Compound, Symmetry, Case, Functional, Remark, Result
MgRuPb2O6, "C2/m, monoclinic", -, DFT-r2SCAN, -, net spin moment 0.2 μ_B/atom
LiLaTe2, P-3m1, -, WC, -, calculated VBM–CBM gap 1.2 eV
Cu2Al, "P4/nmm, tetragonal", -, DFT-PBEsol, -, V/N 13 A^3/atom
Be5Cu, "F-43m, cubic", on the lattice of Be5Pd, DFT-PBEsol, -, λ 0.363; electron mean free path λ (300 K) 14.29 nm
Mn2B2Si, Cmmm, -2.4% biaxial strain in the (001) plane, DFT-PBEsol, -, calculated VBM–CBM gap 0.0 eV
In2AuBi3, "Cm, monoclinic", -, DFT-r2SCAN, -, "mean density of states in a window of roughly ±0.2 eV centred on EF 0.454 states/eV per atom; VRH shear modulus G 16.55 GPa; Young's modulus E in the Hill approximation 44.82 GPa; Poisson's ratio from the Hill-averaged bulk and shear moduli 0.354; vL (polycrystal) 2.674 km s⁻¹; speed of sound (shear waves, polycrystal) 1.272 km s⁻¹"
RuB, "P-6m2, hexagonal", -, DFT-HSE06, doubtful: it includes the strain energy of another functional's geometry, formation enthalpy -0.5 eV atom⁻¹
LaCo2Al2B, "P4/mmm, tetragonal", -, DFT-r2SCAN, -, V/N 15 A^3/atom